DFT results

Crystal, Space group, Functional, Second-order elastic constant C33 [GPa], Second-order elastic constant C44 [GPa], Poisson's ratio νH in the Hill approximation, Longitudinal wave velocity of the polycrystalline aggregate [km s⁻¹], Isotropic aggregate VS [km s⁻¹], Elastic Debye temperature θD [K]
Sc2PdAl3, R-3m, PBEsol, 224.1, 66.28, 0.237, 6.714, 3.941, 503.8